Within HSE06-D3(BJ)//r²SCAN+rVV10 with a ωB97M-V cluster correction, the reaction (O)2Si(OEt)2* + H2O → (O)2Si(OH)(OEt)* + EtOH (co-reactant's ligand exchange; following O-H* + Si(OEt)4 → O-Si(OEt)3* + EtOH and then O-H* + O-Si(OEt)3* → (O)2Si(OEt)2* + EtOH; the grafted Si is bonded to two O of the surface) on a-SiO2 (4.1 OH/nm²) (computational cell spanning 1.45 nm^2) (remark: r2SCAN+rVV10 missed its lab check on barriers; one patch of a glass that a learned potential made) is found to have a transition-state energy above the adsorbed reactants of 1.38 eV, an energy of the activated complex with the isolated reactants taken as zero of 0.91 eV and a reverse barrier height measured from the adsorbed product state of 1.31 eV. Within r²SCAN+rVV10, the reaction PCl3(g) → PCl2* + Cl* (dissociative adsorption) at the two atoms of one dimer (bare Ge and bare Ge) on otherwise H-terminated Ge(001)-(2×1) (2.56 nm² simulation cell) (remark: this method missed its lab check on barriers; a higher saddle may lie on the way) is found to have a transition-state energy relative to the adsorbed state of 0.63 eV, a ΔE‡ measured from the infinitely separated reactants of -0.28 eV, an energy barrier of the reverse step of 2.08 eV and an overall energy barrier (largest rise from any state to a later one) of 0.63 eV. Within RPBE//r²SCAN+rVV10, the reaction SiHCl3(g) → SiCl3* + H* (dissociative adsorption) at facing atoms of two dimer rows (bare Si and bare Si) on bare Si(001)-2×1 (computational cell spanning 2.36 nm^2) (remark: r2SCAN+rVV10 missed its lab check on barriers; a bare dimer is flat rather than buckled in some state; a spin crossing wasn't calculated) is found to have a transition-state energy above the adsorbed reactants of 1.14 eV, an energy of the activated complex with the isolated reactants taken as zero of 1.33 eV, an Ea (reverse) of 2.38 eV and an overall energy barrier (largest rise from any state to a subsequent one) of 1.33 eV. Within HSE06-D3(BJ)//r²SCAN+rVV10 with a ωB97M-V cluster correction, the etch step (*N)SiF3 + PF3(g) → *N(PF2) + SiF4(g) (PF3 breaking the last Si-N back bond; once the site has reacted with 2 HF) on NH2/NH-terminated β-Si3N4(0001) (6.0 NH2/nm², 6.0 NH/nm²) (lateral cell size: 1.50 nm²) (remark: r2SCAN+rVV10 missed its lab check on barriers) is found to have an intrinsic activation barrier (referenced to the adsorbed reactants) of 2.05 eV, a transition-state energy minus the sum of the isolated reactant energies of 1.71 eV, a reverse activation energy from an intermediate of 2.05 eV and an effective activation energy Ea,eff (largest rise from any state to any subsequent state, desorption included) of 2.05 eV. Within r²SCAN+rVV10, the reaction O-Co(C5H5)* + H2O → O-Co(OH)* + CpH (co-reactant's ligand exchange; following O-H* + CoCp2 → O-Co(C5H5)* + CpH; the grafted Co is bonded to one O and two OH of the surface) on hydroxyl-terminated α-Al2O3(0001), 15.3 bridging OH per nm² (1.37 nm² simulation cell) (remark: this method missed its lab check on barriers; a higher saddle may lie on the way; the reference surface isn't in its lowest form; the reference surface relaxed to a lower form; the surface rearranged as it relaxed) is found to have a transition-state energy relative to the adsorbed state of 1.19 eV, a ΔE‡ measured from the infinitely separated reactants of 0.49 eV, a reverse reaction barrier relative to the adsorbed product state of 0.26 eV and an Ea,overall incl. desorption (largest energy increase from any state to a later one) of 1.62 eV. Within r²SCAN+rVV10, the reaction O-H* + InCp → O-In* + CpH (first ligand exchange) on hydroxylated (110) face of rutile SnO2 with 4.7 terminal OH and 4.7 bridging OH per nm² (1.29 nm² simulation cell) (remark: this method missed its lab check on barriers; a higher saddle may lie on the way; sensitive to the slab's thickness; the path was followed in a higher electronic state) is found to have a transition-state energy relative to the adsorbed state of 0.95 eV, a ΔE‡ measured from the infinitely separated reactants of -0.34 eV and a reverse reaction barrier relative to the adsorbed product state of 0.50 eV. Within rev-vdW-DF2//r²SCAN+rVV10, the reaction O-GaMe2* + H2O → O-GaMe(OH)* + CH4 (co-reactant's ligand exchange; following O-H* + GaMe3 → O-GaMe2* + CH4; the grafted Ga is bonded to one O and one OH of the surface) on hydroxylated cubic bixbyite In2O3(111) with 3.4 bridging OH groups per nm² (1.78 nm² simulation cell) (remark: r2SCAN+rVV10 missed its lab check on barriers; the barrier may be largely the molecule's release from another site) is found to have an activation energy (largest minimum-to-saddle rise) of 1.28 eV and a ΔE‡ measured from the infinitely separated reactants of 0.34 eV. Within HSE06-D3(BJ)//r²SCAN+rVV10, the reaction Cl* + H* → HCl(g) (recombinative desorption) at the two atoms of the upper terrace's last dimer (Si-Cl and Ge-H) on rebonded SB step model of otherwise clean Si(001)-(2 × 1) (4.73 nm² simulation cell) (remark: r2SCAN+rVV10 missed its lab check on barriers; a bare dimer is flat rather than buckled in some state; a structure isn't fully relaxed; no saddle was found; other bonds change too; the steps were kept buckled, though a level form with spins is lower in some methods) is found to have a forward activation energy of 2.38 eV.